DFT results

HISS run on As vacancy with added NH near the interface of Al2O3 on As-terminated In0.5Ga0.5As(001), 1.1 Å deep in In0.5Ga0.5As, interface 1, top As-terminated In0.5Ga0.5As(001)/Al2O3 interface (remark: one site in one model; a metastable level in HSE06; includes a wider rearrangement of the stack; the same calculation in HSE06 missed its lab check) finished: thermodynamic charge-state transition energy (0/-1) from the valence band top of In0.5Ga0.5As = 0.61 eV